Simulation summary

Within PBEsol on HSE06 geometries, the F$_\text{i}$-F$_\text{O}$ associate in baddeleyite-type hafnium dioxide (charge -1, spin 1/2, on the O site with 3 Hf at a mean 2.08 Å, about C1 symmetry, nucleus: Hf with 7 O at 2.07 to 2.30 Å, 3.27 Å from the atom with the most spin) (remark: hardly checked against measurements for such a metal; the orbital term is left out, and may be large; the isotropic part lacks core polarization) is found to have an isotropic ¹⁷⁷Hf hyperfine coupling a of -6.08 MHz and an axial ¹⁷⁷Hf hyperfine coupling b (A∥ = a + 2b) of 5.01 MHz.